Simulation summary

- La2YO3TeI in P4/nmm: G0W0 with spin-orbit coupling theoretical band gap 3.34 eV